When CaPdH2 (space group Pmma, #51) is calculated with DFT-r2SCAN, the net spin moment is 0.0 μB per atom.